Computed values

When the (11-20) surface of InGa2N2As (space group P3m1) (7.1 Å film) is calculated with vdW-DF3-opt1, the ionization potential is 5.2 eV.